Al₇BN₈ in Cm, monoclinic, Sc dopant on an Al site, ordered compound, not a random alloy, Wyckoff site 4b, 4 × N at d_avg = 1.90 Å | r²SCAN | minimum Sc–N interatomic distance in charge state +2: 2.01 angstrom | Sc off-site displacement, q = +2: 0.61 angstrom | minimum Sc–N interatomic distance in charge state 0: 2.01 angstrom | Sc off-site displacement, q = 0: 0.09 angstrom | minimum Sc–N interatomic distance in charge state -1: 2.07 angstrom | Sc off-site displacement, q = -1: 0.16 angstrom